DFT results

Within r2SCAN+rVV10, the etch step (*O)SiF3 + COF2(g) → *OCOF + SiF4(g) (COF2 breaking the last Si-O back bond; once the site has reacted with 2 HF) on hydroxylated α-cristobalite SiO2(101) (4.9 OH/nm², single silanols) (computational cell spanning 1.63 nm² in the surface plane) is found to have a length of the newly formed O–C bond in the product of 1.31 Å.
An N atom (bonded to 2 C, and to Si of the surface) of intact adsorbed imidazole on 2×1-reconstructed Si(100) slab with both atoms of every dimer singly Cl-terminated (adsorbed at an areal density of 0.85/nm²) was studied in HSE06 ΔSCF on r2SCAN+rVV10 geometries (remark: a bond of the surface opens), where its nitrogen 1s ionisation energy referred to the adsorbate-free surface's vacuum level after calibration against a single measured line equals 406.39 eV.
Within r2SCAN+rVV10, a Ti atom (bonded to 4 O, and to O of the surface) of intact adsorbed Ti(OiPr)4 on hydroxylated α-Al2O3(0001) (15.3 bridging OH/nm²) (adsorbed at an areal density of 0.73/nm²) is found to have a shortest Ti-O bond distance of 1.79 Å, a longest Ti–O bond of 1.85 Å, a Ti–O bond length to the surface of 2.46 Å and a Δz above the uppermost heavy atom of the adsorbate-free surface of 2.6 Å.
A C atom (bonded to 3 H and Al, and to Al of the surface) of intact adsorbed AlMe3 on pristine NiAl(110) (adsorbed at an areal density of 1.08/nm²) was studied in RPBE ΔSCF on r2SCAN+rVV10 geometries (remark: its lab check passed, but had no case like this), where its C 1s core-level binding energy relative to E_F (calibrated against one experimental peak) equals 283.44 eV.
The reaction N-[C3H7Cl2Si]* + HfCp(NMe2)3 → N-Hf(C5H5)(NMe2)2* + [C3H7Cl2Si]NMe2 (HfCp(NMe2)3 = (cyclopentadienyl)tris(dimethylamido)hafnium) at a full inhibitor layer of trichloro(propyl)silane (bound by Si(nPr)Cl3 + H* → SiC3H7Cl2* + HCl; 2.6 per nm²), less one molecule per cell, on amorphous Si3N4 film surface with NH2 and NH site densities of 4.3 and 4.3 nm⁻², respectively (surface cell area 1.16 nm², p = 10 Pa) was studied in transition-state theory on ωB97M-V//r2SCAN+rVV10 (remark: not checked against measurements; from a constrained structure, not a true saddle; its edge-sharing tetrahedra may be unusually reactive; one patch of a glass that a learned potential made; the final products' energy is unknown; the slab has a lower form; with estimated vibrations), where its log10(r_net / s⁻¹) per site at 150 °C, competing reactions neglected equals -41.0, its log10(r_net / s⁻¹) per site at 250 °C, competing reactions neglected equals -34.5 and its log10(r_net / s⁻¹) per site at 350 °C, competing reactions neglected equals -30.1.
An ordered monolayer of the carboxylic acid C13H10O2 (R-COOH → RCOO* + ½ H2, R = biphenyl-4-yl) on pristine (0001) facet of Ru (packing density 3.17 molecules/nm², 1 per supercell) was studied in rev-vdW-DF2 (remark: not checked against measurements), where its reaction energy per molecule relative to the uncoated surface and gas-phase molecules (negative = favorable) equals -1.85 eV, its monolayer formation energy per unit area from the uncoated surface and the gas (negative if favourable) equals -5.9 eV/nm² and its substrate work function before coating equals 5.38 eV.
The reaction Mo(PhEt)2 → C16H19Mo* + H* (by C-H scission, on the surface's metal atoms; Mo(PhEt)2 = bis(ethylbenzene)molybdenum) at a full inhibitor layer of pyridine (bound by pyridine → C5H4N* + ½ H2; 4.5 per nm²), less one molecule per cell, on pristine TiN(100) (cell footprint 1.78 nm²) was studied in rev-vdW-DF2//r2SCAN+rVV10 (remark: not checked against measurements; a structure isn't fully relaxed; an unconfirmed saddle), where its ΔE_TS (vs. separated reactants) equals 1.57 eV and its inhibitor-induced shift in transition-state energy (inhibited minus uninhibited surface, each at its best site) equals 1.38 eV.
Mercury incorporated on the gallium sublattice in InGaZnO4 [P2/m, No. 10] (Ga and Zn ordered in rows, charge 0, spin 1/2, about Cs symmetry, nucleus: Ga with 5 O at 1.90 to 2.02 Å, 1.93 Å from the atom with the most spin) was studied in HSE06 (remark: the isotropic part lacks core polarization), where its principal value of A(⁶⁹Ga) closest to zero equals -42.4 MHz, its ⁶⁹Ga principal hyperfine coupling constant (second largest in magnitude) equals -42.9 MHz and its gallium-69 hyperfine parameter along the principal axis of strongest coupling equals -43.9 MHz.
Within ωB97X-D3(BJ), gaseous SO2⁺ (doublet, cation of: sulfur dioxide) is found to have a zero-point energy of 0.183 eV.
Within HSE06 ΔSCF on r2SCAN geometries, a hydrogen interstitial paired with carbon incorporated on the oxygen sublattice in baddeleyite-type HfO2 (charge +1, on the O site with 3 Hf at 2.04 to 2.14 Å, atom: Hf with 6 O at 2.07 to 2.21 Å and 1 C at 2.18 Å, 2.2 Å from the defect) (remark: such values missed their lab check, which had only other elements; the frozen core may make Hf's shifts 10 to 20% too large) is found to have a change in hafnium 4f binding energy from its perfect-crystal value of -0.39 eV.
titanium-doped ZrO2 in the polar Pca2_1 phase, Ti on 3.12% of cation sites (fully relaxed, single Zr31TiO64 SQS) was studied in r2SCAN+rVV10, where its average volume per cation equals 33.75 Å^3 and its mean polar shift of the anions from ideal fluorite positions equals 0.284 Å.
solid Co(C15H27Si)(C6H10) (C15H27Si has SMILES Cc1c(C)c([Si](C)(C)C(C)(C)C)[c-](C)c1C, C6H10 has SMILES C=C(C)C(=C)C) (molecular solid, space group: P-1, formula units per primitive cell: 2, packing: hypothetical, from the Rh analog) was studied in rev-vdW-DF2 (remark: this method missed its lab check on differences between like compounds; this functional's sublimation energies depend on the pseudopotentials), where its magnitude of the static lattice energy (vibrations neglected) equals 125.4 kJ/mol, its ΔH_sub(298 K) estimated as ΔE_static − 2RT equals 120.5 kJ/mol, its energy required to separate the crystal into isolated molecules frozen at their crystal geometry equals 128.0 kJ/mol and its conformational energy change from the in-crystal to the relaxed gas-phase geometry equals -2.6 kJ/mol.
the gas-phase dissociative electron attachment e⁻ + Ge(allyl)Cl3 → Ge(allyl)Cl2 + Cl⁻ was studied in PBE0-D3(BJ)//ωB97X-D3(BJ) (remark: not checked against measurements), where its thermochemical threshold at 0 K equals 0.37 eV.
hydrolytic Si–N scission by liquid H2O in a Si(NH2)F2-N(SiH3)2 cluster representing silicon nitride (neat H₂O, associative path, 3 added explicit H₂O) was studied in ωB97M-V/C-PCM//B3LYP-D4 (remark: this method missed its lab check), where its Gibbs free energy of the third intermediate (adduct) relative to the separated reactants at 25 °C equals -3.1 kJ/mol, its ΔG(isolated reactants → TS4 with 3 H transfers) at 25 °C equals 37.0 kJ/mol, its ΔG of adduct intermediate IM4 with respect to the separate reactants at 25 °C equals -23.3 kJ/mol, its Gibbs energy at 25 °C of the fifth transition state, in which the silicon–nitrogen bond breaks, measured from the separate reactants equals -14.3 kJ/mol and its G_rel of the product complex (25 °C, reference: infinitely separated reactants) equals -55.1 kJ/mol.
Within PBEsol, the Rh_5 cluster on a 1T-SnS2 monolayer (most stable configuration found, no reaction with the surface) (remark: the same calculation in r2SCAN+rVV10 missed its lab check; a much lower form may have been missed; rests on an intact structure that is metastable against reacting with the surface; a cluster reacted with the surface in this method; the flat form isn't level) is found to have an E_b/n relative to isolated adatoms (positive = attractive) of -0.26 eV, an energy to remove one atom from the cluster as an isolated adatom of 0.39 eV, a formation energy per atom relative to the bulk metal of 1.23 eV and a cohesive energy per atom of the adsorbed cluster, including its bonding to the surface, vs. free atoms (positive = bound) of 5.45 eV.
Within ωB97M-V without VV10//ωB97X-D3(BJ), gaseous InMe(iPr) (name: isopropyl(methyl)indium) (remark: not checked against measurements) is found to have a static electronic polarizability (α_xx + α_yy + α_zz)/3 of 15.6 Å^3.